Simulation summary

* RuCl(CO)3(a) → Ru(CO)3(a) + Cl(a) on the (110) face of CsCl-prototype RuSi terminated by both Ru and Si: rev-vdW-DF2 Ru-Cl distance in the transition state (breaking bond) 3.10 Å, magnitude of the transition state's imaginary frequency (rigid slab) 84 cm-1, net Bader charge on the adsorbate in the transition state -0.63 e, zero-point correction to the forward barrier -0.01 eV